Simulation summary

compound & symmetry & system & method & remark & result \\
\hline
Nb3MoN4 & P-6m2 & neutral Mo-on-Nb antisite (site 2 of 2), 32-atom cell, from the pure elements & AM05 & doubtful: it includes the strain energy of another functional's geometry & formation energy 1.93 eV \\
LiMgFeO3 & C2 & neutral Fe-site vacancy, 36-atom cell, from the pure elements & HSE06 & doubtful: it includes the strain energy of another functional's geometry & formation energy 6.66 eV \\
Sc2PdAu & P4/mmm & (110) facet, 9.4 Å film & HISS & - & calculated band-gap energy 0.00 eV \\
La2Co5IrRh4 & C2/m & - & MACE-MPA-0 (machine-learned potential) & - & polycrystalline shear modulus in the Voigt-Reuss-Hill approximation 51.45 GPa; VRH Young's modulus 137.8 GPa; maximum phonon frequency at Γ (simulation cell) 236.8 1/cm; ΔH_mix relative to LaIr3Rh2 (P6/mmm) and LaCo3Rh2 (P6/mmm) -6.550 meV per atom; ν (Hill average) 0.340; longitudinal sound speed in the polycrystalline material 4.607 km/s \\
xifengite (Fe5Si3) & - & Pt substitutional on Fe (15-fold site), 1 in 20 & r2SCAN & - & lattice parameter along the a axis 6.733 Å; lattice parameter c 4.674 Å; ⟨d⟩ from the doped site to its 15 NNs 2.739 Å; volume change per atom 1.046 % \\
InAl7N8 & Cm & neutral N self-interstitial, 32-atom cell & r2SCAN+D3(BJ)-ATM & - & net spin magnetization integrated over the cell 1 Bohr magnetons; largest single-site spin moment (m_max) 0.398 Bohr magnetons \\
L12 TiIr3 & Pm-3m & (311) facet, 3.5 Å film & HSE06 & - & DOS within ~0.2 eV of E_F 0.694 states/eV per atom \\
LiAg5Sc2Bi4 & C2/m & - & PBEsol & - & calculated band-gap energy 0.00 eV \\
Hf2Si & P-62m & (10-10) facet, 6.3 Å film & r2SCAN & - & mean NN distance 2.714 Å; film thickness (nucleus to nucleus) 4.699 Å; shortest interatomic contact 2.653 Å \\
AgNCO & Cmcm & Zn substitutional on Ag, 8.33% Zn & r2SCAN+D3(BJ) & - & lattice parameter along the a axis 3.525 Å; unit-cell edge length b 10.80 Å; lattice parameter c 6.027 Å; ⟨d⟩ from the doped site to its 2 NNs 1.987 Å; volume change per atom -2.432 % \\
Y5AsSb4 & I4/mmm & (100) facet, 8.6 Å film & HSE12 & doubtful: it includes the strain energy of another functional's geometry & surface energy per unit area 1.13 J/m² \\
Cu2Cr3TaS8 & P2/m & - & HSE06 & not the ground state & DOS within ~0.4 eV of E_F 0.022 states/eV per atom; spin polarization near the Fermi level -1.02 %; largest single-site spin moment (m_max) 2.882 Bohr magnetons \\
Sc5As3 & P63/mcm & neutral Sc-site vacancy (15-fold site), 48-atom cell & HSE06 & - & DOS within ~0.4 eV of E_F 0.561 states/eV per atom \\
CdHg4SSe4 & Imm2 & (010) facet, 4.3 Å film & HSE06 & - & ionization energy 5.92 eV \\
Hf3RhCo2 & Cmmm & (100) facet, 6.7 Å film & r2SCAN & - & surface energy per unit area 1.72 J/m² \\
CaScTiPt2 & I-4m2 & - & BEEF-vdW & - & DOS within ~0.4 eV of E_F 0.803 states/eV per atom \\
Ni5Al & P-62m & (10-10) facet, 11.2 Å film & PBEsol & - & net spin moment 0.22 Bohr magnetons per atom \\
Cs2Rh2SeS3 & Cm & - & HSE06 & - & average distance from Se to its 3 nearest neighbors 2.500 Å; average distance from S to its 3 nearest neighbors 2.430 Å \\
CV2 & Pbcn & (110) surface, 10.6 Å film & r2SCAN & - & surface energy per unit area 3.33 J/m² \\
Hf2ZrN2 & R3m & - & TASK & - & DOS within ~0.2 eV of E_F 0.477 states/eV per atom \\
TiRuRhIn & F-43m & (110) facet, 4.4 Å film & r2SCAN+SOC & - & work function φ 4.61 eV \\
Y2NiSi2 & C2/m & (001) facet, 8.8 Å film & r2SCAN & - & calculated band-gap energy 0.00 eV \\
KIrF6 & - & (11-20) film, about 8 Å thick (on the ordered crystal's own axes), with Cl for the outermost F & r2SCAN & - & largest single-site spin moment (m_max) 1.194 Bohr magnetons \\
Si2C & P2/m & neutral C interstitial, 24-atom cell & M11-L & - & DOS within ~0.4 eV of E_F 0.141 states/eV per atom \\
TlHfS2Cl & P21/m & (100) facet, 16.0 Å film & PBEsol & - & ionization energy 5.66 eV \\
Ni2SnSb & P-6m2 & (11-20) facet, 3.9 Å film & r2SCAN & - & work function φ 4.64 eV \\
TaRu3 & P63/mmc & (0001) surface, 6.5 Å film & v2-sregTM & - & work function φ 4.70 eV \\
Zn3Sb2O6 & P21/c & - & r2SCAN & doubtful & directionally averaged hole effective mass (harmonic mean) 2.921 m_e \\
Ag3BiSe4 & I-42m & Mg substitutional on Ag (site 1 of 2), 1 in 12 & r2SCAN & - & lattice parameter along the a axis 6.109 Å; lattice parameter c 12.19 Å; ⟨d⟩ from the doped site to its 4 NNs 2.600 Å; volume change per atom 0.359 % \\
Ni2AgIn2 & P-3m1 & (10-10) surface, 11.2 Å film & PBEsol & - & DOS within ~0.2 eV of E_F 0.589 states/eV per atom \\
Hf2CrSi2 & P4/mbm & W substitutional on Cr, 1 in 6 & r2SCAN+rVV10 & doubtful: it includes the strain energy of another functional's geometry & energy of substitution -0.55 eV \\
Pd3S8 & R-3 & neutral H interstitial, 33-atom cell & r2SCAN & - & max. displacement of host atoms 0.140 Å \\